Computed values

Calculations on Ni3In4Sn (P4mm) with r2SCAN (remark: doubtful) yield a N(E) within ~0.2 eV of EF of 0.420 states/eV per atom.